First-principles data

## MgO, F–Ti complex (F_O–Ti_Mg), charge 0, spin 3/2, about Cs symmetry, nucleus: F with 3 Mg at 2.00 to 2.04 Å and 1 Ti at 2.28 Å, part of the defect, 2.28 Å from the atom with the most spin
PBEsol on HSE06 geometries results
net spin on the atom (in its Voronoi cell): 0.110 electrons

## gaseous Zr(NMe2)(OH)2, name: (dimethylamido)dihydroxozirconium
G0W0@ωB97X-D3(BJ)//ωB97X-D3(BJ) results
remark: not checked against measurements
binding energy of occupied level 13 (counted from the highest, with levels of like energy grouped): 16.8 eV
binding energy of occupied level 14 (counted from the highest, with levels of like energy grouped): 19.7 eV
binding energy of occupied level 15 (counted from the highest, with levels of like energy grouped): 22.7 eV
binding energy of occupied level 16 (counted from the highest, with levels of like energy grouped): 26.9 eV
binding energy of occupied level 17 (counted from the highest, with levels of like energy grouped): 29.4 eV
binding energy of occupied level 18 (counted from the highest, with levels of like energy grouped): 35.4 eV

## reaction ZrCp2Cl* + Al(CH3)3Cl* → Zr(CH3)Cp2Cl* + Al(CH3)2Cl* on Al-terminated D023-ZrAl3(110)
r2SCAN+rVV10//rev-vdW-DF2 results
remark: the same calculation in rev-vdW-DF2 missed its lab check; a lower minimum lies just before the saddle; only an estimate, as no saddle converged
activation barrier from the separately adsorbed reactants: 1.13 eV

## adsorbed CH₄ on a bare α-Al₂O₃ (11̄02) surface, molecularly adsorbed at 0.82 per nm²
r2SCAN+rVV10 results
deformation energy of the surface: 0.03 eV
deformation energy of the adsorbate: 0.02 eV
interaction energy of the deformed adsorbate and surface: -0.36 eV
nonlocal dispersion term of the adsorption energy: -0.14 eV
zero-point energy change on adsorption: 0.05 eV
highest harmonic wavenumber of the adsorbate: 3159 cm-1

## yttrium aluminum garnet (Al₅Y₃O₁₂), Ga replacing Y
DD-RSH-CAM results
remark: the carriers may be the host's own; a charge may not be stable; a further charge may be stable
highest stable charge: 2 e

## adsorbate-free cubic-phase TaN(100) with structural distortion, Ga atom (bonded to 3 C, and to N of the surface) of intact adsorbed GaMe3, 0.65 nm⁻² coverage
r2SCAN on r2SCAN+rVV10 geometries results
remark: the thin slab distorts; the surface is metastable, as it has a lower form
Bader charge of Ga (ground state): 1.31 e
Bader charge of Ga (with the core hole, counting its charge): 1.57 e
adsorbate's gain of Bader electrons with the core hole (which overstates the charge transfer): 0.47

## amorphous Ga-Zn oxide (Ga:Zn = 1:2), O atom (bonded to 2 Ga and 1 Zn; 2.50 Å from the defect) at an O vacancy (charge +2; the missing O was bonded to 2 Ga and 1 Zn; nearest metals Zn at 2.8 Å, Ga at 2.9 Å, Ga at 3.0 Å, Zn at 3.0 Å and Ga at 3.3 Å)
LAK on r2SCAN geometries results
remark: such values missed their lab check; a learned potential made the glass; includes a lasting rearrangement of the glass
quadrupole coupling C_Q of ¹⁷O: 3.56 MHz

## amorphous In-Zn oxide (In:Zn = 2:1), Zn atom (bonded to 4 O; 3.80 Å from the defect) at interstitial H (charge -1; as H on metal; nearest metals Zn at 1.6 Å, Zn at 1.7 Å, In at 2.9 Å, In at 3.3 Å and Zn at 3.6 Å)
LAK on r2SCAN geometries results
remark: such values missed their lab check; a learned potential made the glass; usually not the lowest form at this charge; includes a lasting rearrangement of the glass
quadrupole coupling C_Q of ⁶⁷Zn: 34.0 MHz

## the aqueous oxidation of the Si-Ge bond of SiH(OH)2-GeH3 (a cluster model of SiGe) by H2O2 with F⁻, 3 further explicit waters, etchant at 1 mol/L, its parts already together, multistep oxidation
ωB97M-V/SMD//B3LYP-D4 results
remark: this method missed its lab check; ωB97M-V's barriers for Ge and SiGe are far above those from measured etch rates
Gibbs energy barrier at 25 °C (largest rise from the reactants or any minimum reached first): 51.0 kJ/mol
log10 of the Eyring rate per bond in s⁻¹ (25 °C, 1 mol/L of preassociated etchant): 3.9

## a free-standing (101) film of 12 cation layers cut from non-polar orthorhombic (Pbcn) Hf0.5Zr0.5O2, indexed on a 4.9 × 5.7 × 5.2 Å cell, Hf and Zr in alternate planes, bare
r2SCAN on r2SCAN+rVV10 geometries results
remark: not checked against measurements; it may have no barrier to the lower form; only metastable
surface energy (mean of both faces): 1.59 J/m²
energy relative to the bulk monoclinic (P21/c) phase: 446.6 meV per cation
magnitude of the difference between its faces' vacuum levels: 0.07 eV

## interstitial H in amorphous In-Hf-Zn oxide (In:Hf:Zn = 3:1:2), 145-atom sample no. 2
DD-PBE0 + transition-state theory with r2SCAN prefactors results
remark: a learned potential made the glass; the activation energy is too high, to judge by measurements on In-Ga-Zn oxides
activation energy of the defect's diffusivity (charge +1, 100 to 400 °C): 1.18 eV
log10 of the diffusivity's Arrhenius prefactor in cm²/s (charge +1, 100 to 400 °C): -0.6

## amorphous InGaZnO₄ with a low mass density of 5.24 g cm⁻³, O atom (neighbours Ga at 1.84 Å (which has 3 O), Ga at 1.85 Å (4 O), Zn at 2.13 Å (4 O); 3.4 Å from the defect) at an O vacancy holding one H (charge 0; as H on metal; the missing O was bonded to 2 Ga and 1 Zn; nearest metals Zn at 1.6 Å, Ga at 1.9 Å, Ga at 2.7 Å, Zn at 2.8 Å and Zn at 3.6 Å)
r²SCAN results
remark: a learned potential made the glass; this form is never the stable one in HSE06
net s spin on the atom (in its PAW sphere): 0.005 electrons
net p spin on the atom (in its PAW sphere): 0.055 electrons

## bare (111)-oriented Ir, band of the Si-H stretch of SiH bonded to Cl and two Ir (one mode per cell) at the reacting site before the step SiH2Cl* → SiH2* + Cl* (earlier: SiH2Cl2 dissociates at its bond to Cl), supercell cross-section 1.0 nm²
GGA-PBEsol results
remark: such values missed their lab check in r2SCAN+rVV10; one H had left the Si atom beforehand, which the equation doesn't show
harmonic wavenumber: 2153 cm-1

## amorphous In-Ga-Zn oxide (In:Ga:Zn = 1:3:6), Ga atom (bonded to 5 O; 3.13 Å from the defect) at interstitial H (charge -1; as H on metal; nearest metals Zn at 1.7 Å, Zn at 1.8 Å, Zn at 1.9 Å, Zn at 2.4 Å and Ga at 3.1 Å)
HSE06 on r2SCAN geometries results
remark: such values missed their lab check; a learned potential made the glass; usually not the lowest form at this charge; includes a lasting rearrangement of the glass
quadrupole coupling C_Q of ⁷¹Ga: 14.0 MHz

## gallium zinc oxide (amorphous, 1 Ga per 5 Zn), Zn atom (bonded to 4 O; 3.53 Å from the defect) at interstitial H (charge -1; as H on metal; nearest metals Zn at 1.6 Å, Zn at 1.7 Å, Zn at 2.4 Å, Zn at 2.4 Å and Zn at 3.0 Å)
r²SCAN results
remark: such values missed their lab check; a learned potential made the glass; usually not the lowest form at this charge
quadrupole coupling C_Q of ⁶⁷Zn: 12.7 MHz
field-gradient asymmetry η: 0.48

## near-interface V_Si at SiO₂/4H-SiC(112̄0), d = 0.7 Å into 4H-SiC (interface 2), bonds to 3 C + 1 O
HISS results
remark: one site in one model; a metastable level in HSE06; the defect moves or rebonds away from this site; includes a wider rearrangement of the stack; its rebonding leaves an atom further out short of a bond; a broken-symmetry spin state; the same calculation in HSE06 missed its lab check
transition level above valence band of 4H-SiC (+1/0): 3.16 eV
transition level above valence band of 4H-SiC (0/-1): 2.14 eV